Computed values

According to LDA, BaScIrO6 in P312 (remark: doubtful: it includes the strain energy of another functional's geometry) has a formation energy from the elements of -2.28 eV/atom.

According to optB88-vdW, InSb (indium antimonide) in Pmna has a DOS within ~0.4 eV of E$_F$ of 0.533 states/eV per atom.